Simulation summary

r2SCAN+rVV10//rev-vdW-DF2 gives SiHI2 adsorbed on Si-terminated CoSi2(111) precovered with 9.0 Cl per nm² (surface cell area 1.12 nm²) (remark: the same calculation in rev-vdW-DF2 missed its lab check on clean surfaces; an adsorbed state may be short-lived; may include a further rebuilding of the surface) an adsorption energy relative to that on the clean surface (positive = destabilized) of 2.10 eV. r2SCAN+rVV10 predicts that Sr-doped polar orthorhombic ZrO2 (Pca2₁) with Sr on 6.25% of cation sites and charge-compensating vacancies on 3.12% of O sites (film constrained in plane to the (111) net of the polar phase, biaxially strained by 0%, own lowest-energy orientation, alloy modeled by one Zr30Sr2O62 SQS) has a volume per cation site of 34.42 Å3 and an average in-plane normal stress, (σ_1 + σ_2)/2, tension positive of 0.0 GPa. r2SCAN+rVV10 gives the band of the rock of CH3 bonded to N (the 2nd highest in wavenumber of 3 such; one mode per cell) at the reacting site after the step Si-H* + Mo(NtBu)2(NMe2)2 → Si-Mo(NtBu)2(NMe2)* + HNMe2 on Si(100)-(2×1), with one H on each dimer atom (1.2 nm² cell) (remark: the product may have lower forms) a harm. freq. of 1137 cm-1 and a harmonic band position after H → D exchange of 919 cm-1. rev-vdW-DF2 gives an ordered monolayer of the thiol C6HF5S (R-SH → RS* + ½ H2, R = pentafluorophenyl) on clean Cu(100) (coverage 3.94 molecules nm⁻², 2 per surface cell) (remark: not checked against measurements) a φ (uncoated substrate) of 4.84 eV. DFT-HSE06 predicts that an O vacancy with added H and F near the interface of amorphous Al2O3 on β-Ga2O3(-201) (within non-crystalline Al2O3, 1.1 Å from interface no. 1) (remark: one site in one model; a lower structure may be missing; its depth differs with its charge; not checked against measurements) has a passivation reaction energy (negative if exothermic) exchanging atoms with H2 molecules and F2 molecules (Fermi level at mid-gap of β-Ga2O3) of -6.14 eV and a passivation reaction energy (negative if exothermic) from HF (Fermi level at mid-gap of β-Ga2O3) of -3.24 eV. HSE06 on r2SCAN+rVV10 geometries predicts that phosphorus-substituted AlN in the wurtzite structure at an anion-site concentration of 4.17% (unstressed, Al48P2N46 simulation cell, collective (uniform) polarization switching through a layered hexagonal intermediate structure) has a calculated bandgap energy (at the transition state) of 4.09 eV. r2SCAN+rVV10 gives the reaction O-Ta(NMe2)4* + NH2 → O-Ta(NMe2)3(NMeCH2)* + NH3 (hydrogen abstraction by a radical; following O-H* + Ta(NMe2)5 → O-Ta(NMe2)4* + HNMe2; the grafted Ta is bonded to one O of the surface) on low-cristobalite SiO2(101) carrying 4.9 single (Q³) SiOH groups per 100 Å² (1.63 nm² supercell) a saddle-point distance R(N···H) of the bond formed in the reaction of 1.60 Å and a saddle-point distance R(C···H) of the bond broken in the reaction of 1.18 Å. optB86b-vdW on r2SCAN geometries gives vacancy-mediated migration of Au in MoC in #187 (C-site substitutional–vacancy pair, vacancy also on the C site) (remark: the same calculation in r2SCAN missed its lab check; an upper bound) a Q at fixed vacancy concentration of 2.19 eV.